Q: What does r²SCAN give for Ni12AlSb3 (P4/mmm, #123)?
A: The unscreened Drude plasma energy is 2.69 eV, the minimum Drude plasma frequency over polarization directions is 2.08 eV, the lowest plasmon frequency is 17.33 eV, the localised surface plasmon Q factor (−ε_1/ε_2) for 633 nm light is 0.54, the total solar absorptance of an opaque surface is 38 % and the fraction of daylight transmitted by a 10-nm-thick film is 26 %.

Task: estimate the r²SCAN result for AgAuF3 (Pmmn, #59).
Answer: ΔH_f -1.1 eV/atom

Q: What does r²SCAN give for IrPtCuGa (F-43m, #216)?
A: The lightness (L*) is 78, the CIE 1976 a* coordinate is 1, the b* is 1 and the CIELAB chroma C* is 2.

Q: What does r²SCAN give for Rh6CuZn (C2/m)?
A: The electric field gradient V_zz at Cu is 0.56 ×10²¹ V/m², the EFG asymmetry parameter η at the Cu site is 0.55, the absolute value of the nuclear quadrupole coupling constant of copper is 2.99 MHz, the highest Cu NQR frequency is 1.57 MHz, the electric field gradient V_zz at Zn is 0.45 ×10²¹ V/m² and the EFG asymmetry parameter η at the Zn site is 0.29.

Task: estimate the r²SCAN result for wittichenite (BiCu3S3).
Answer: average electron effective mass 0.80 m₀

Task: estimate the r²SCAN result for YNbSn (P4/nmm, #129).
Answer: DOS at E_F 0.40 per eV per atom

Q: What does r²SCAN give for Y2MgGa2 (P4/mbm, #127)?
A: The ρ × λ (worst axis) is 28.1 ×10⁻¹⁶ Ω m².

Task: estimate the r²SCAN+U result for CaLaMnFeO6 (Pc, #7).
Answer: single-crystal elastic constant C46 -1.3 GPa

Q: What does r²SCAN give for BaB2S4 (Cccm, #66)?
A: The electric field gradient V_zz at Ba is 9.75 ×10²¹ V/m², the EFG asymmetry parameter η at the Ba site is 0.02, the absolute value of the nuclear quadrupole coupling constant of barium is 55.7 MHz, the highest Ba NQR frequency is 27.8 MHz, the electric field gradient V_zz at B is -0.121 ×10²¹ V/m² and the EFG asymmetry parameter η at the B site is 0.11.

Q: What does r²SCAN give for CsKPoO3 (P-3m1, #164)?
A: The hole effective mass m_h* in the (001) plane is 22 m₀ and the effective mass of holes in the c direction is 1.8 m₀.

Task: estimate the r²SCAN shifted to the HSE06 gap result for BaPb(CO3)2 (C2/c, #15).
Answer: 589 nm refractive index for polarization 26° off the c-axis 1.68, n(589 nm) at 49° from the a axis 1.85 and refractive index along the b axis at 589 nm 1.86

Q: What does r²SCAN give for HfNi4B4 (P42/nmc)?
A: The absolute value of the nuclear quadrupole coupling constant of nickel is 7.86 MHz, the highest Ni NQR frequency is 3.94 MHz, the electric field gradient V_zz at B is -0.91 ×10²¹ V/m², the EFG asymmetry parameter η at the B site is 0.04, the absolute value of the nuclear quadrupole coupling constant of boron is 0.889 MHz and the highest B NQR frequency is 0.445 MHz.